* bare Ru(0001), reaction CoCp(CO)2 → Co(C5H5)(CO)* + CO* (CoCp(CO)2 = dicarbonyl(cyclopentadienyl)cobalt) at a full inhibitor layer of butanethiol (bound by BuSH → C4H9S* + ½ H2; 5.7 per nm²), 1.57 nm² cell, gas at 10 Pa: transition-state theory on r2SCAN+rVV10 (remark: not checked against measurements; a spectator ligand has slipped on or left its metal; the inhibitors move aside, over an unknown barrier; the top may be a constrained point on the way into the layer; with estimated vibrations) log10 of the prefactor of the reaction from the adsorbed state in s⁻¹ (250 °C) 11.6, log10 of the rate constant of the reaction from the adsorbed state in s⁻¹ (250 °C) -12.1
* amorphous Al2O3 film surface with an areal OH density of 7.2/nm², reaction Ru(tmm)(CO)3 → Ru(tmm)(CO)2* + CO (Ru(tmm)(CO)3 = tricarbonyl(trimethylenemethane)ruthenium) at a full inhibitor layer of acetylacetone (enol) (bound by Hacac + OH* → C5H7O2* + H2O; 3.6 per nm²), 1.11 nm² surface unit cell, gas-phase pressure of 10 Pa: transition-state theory on r2SCAN+rVV10 (remark: not checked against measurements; a higher saddle may lie on the way; a surface atom is drawn up, over an unknown barrier; an unconfirmed saddle; one patch of a glass that a learned potential made; the slab has a lower form; with estimated vibrations) log10 of the prefactor of the reaction from the adsorbed state in s⁻¹ (250 °C) 13.4, log10 of the rate constant of the reaction from the adsorbed state in s⁻¹ (250 °C) -13.2
* amorphous SiO2 film surface with an areal OH density of 4.1/nm², reaction O-H* + Ru(acac)2(CO)2 → O-Ru(acac)(CO)2* + Hacac (Ru(acac)2(CO)2 = bis(acetylacetonato)dicarbonylruthenium) at a full inhibitor layer of (dimethylamino)trimethylsilane (bound by SiMe3(NMe2) + H* → SiC3H9* + C2H7N; 2.8 per nm²), 1.45 nm² surface unit cell, gas-phase pressure of 10 Pa: transition-state theory on r2SCAN+rVV10 (remark: not checked against measurements; from a constrained structure, not a true saddle; one patch of a glass that a learned potential made; the slab has a lower form; with estimated vibrations) log10 of the prefactor of the reaction from the adsorbed state in s⁻¹ (250 °C) 10.7, log10 of the rate constant of the reaction from the adsorbed state in s⁻¹ (250 °C) -26.2
* clean tungsten (110) surface, reaction Ru(EtCp)2 → Ru(EtCp)* + EtCp* (Ru(EtCp)2 = bis(ethylcyclopentadienyl)ruthenium) at a full inhibitor layer of butanal (bound by butanal → C4H7O* + ½ H2; 4.0 per nm²), 1.48 nm² surface unit cell, gas-phase pressure of 10 Pa: transition-state theory on r2SCAN+rVV10 (remark: not checked against measurements; from a constrained structure, not a true saddle; the inhibitors move aside, over an unknown barrier; with estimated vibrations) log10 of the prefactor of the reaction from the adsorbed state in s⁻¹ (250 °C) 12.6, log10 of the rate constant of the reaction from the adsorbed state in s⁻¹ (250 °C) -39.9
* β-Si3N4(0001) with 6.0 OH and 6.0 NH per nm², reaction [C4H12NSi]* + Ru(tmm)(CO)3 → [C4H12NSi]Ru(tmm)(CO)2* + CO (Ru(tmm)(CO)3 = tricarbonyl(trimethylenemethane)ruthenium) at a full inhibitor layer of bis(dimethylamino)dimethylsilane (bound by SiMe2(NMe2)2 + H* → SiC4H12N* + C2H7N; 2.0 per nm²), less one molecule per cell,, 1.50 nm² cell, gas at 10 Pa: transition-state theory on r2SCAN+rVV10 (remark: not checked against measurements; an unconfirmed saddle; the slab has a lower form; with estimated vibrations) log10 of the prefactor of the reaction from the adsorbed state in s⁻¹ (250 °C) 12.4, log10 of the rate constant of the reaction from the adsorbed state in s⁻¹ (250 °C) -10.3
* clean copper (111) surface, reaction [C5H7N2]* + Ru(tmm)(CO)3 → [C5H7N2]Ru(tmm)(CO)2* + CO (Ru(tmm)(CO)3 = tricarbonyl(trimethylenemethane)ruthenium) at a full inhibitor layer of 1,3-dimethylimidazol-2-ylidene (bound by IMe → C5H7N2* + ½ H2; 3.4 per nm²), 1.48 nm² surface unit cell, gas-phase pressure of 10 Pa: transition-state theory on r2SCAN+rVV10 (remark: not checked against measurements; from a constrained structure, not a true saddle; with estimated vibrations) log10 of the prefactor of the reaction from the adsorbed state in s⁻¹ (250 °C) 13.0, log10 of the rate constant of the reaction from the adsorbed state in s⁻¹ (250 °C) -25.1
* Mo(110) surface covered by half a monolayer of oxygen on triply coordinated sites in a (2×1) pattern, reaction SiMe3(NMe2) → SiMe3* + NMe2* (SiMe3(NMe2) = (dimethylamino)trimethylsilane), 1.12 nm² surface unit cell, gas-phase pressure of 10 Pa: transition-state theory on r2SCAN+rVV10 (remark: this method missed its lab check on sticking probabilities) log10 of the prefactor of the reaction from the adsorbed state in s⁻¹ (250 °C) 11.7, log10 of the rate constant of the reaction from the adsorbed state in s⁻¹ (250 °C) 6.3
* amorphous HfO2 with 6.7 OH per nm², reaction C4H12NSi* + H2O → C4H13NOSi + H* at a full inhibitor layer of bis(dimethylamino)dimethylsilane (bound by SiMe2(NMe2)2 + H* → SiC4H12N* + C2H7N; 1.7 per nm²), 1.19 nm² cell, gas at 10 Pa: transition-state theory on r2SCAN+rVV10 (remark: this method missed its lab check on layers' densities and losses; one patch of a glass that a learned potential made; the saddle covers only part of the step; with estimated vibrations) log10 of the prefactor of the reaction from the adsorbed state in s⁻¹ (250 °C) 11.9, log10 of the rate constant of the reaction from the adsorbed state in s⁻¹ (250 °C) -1.8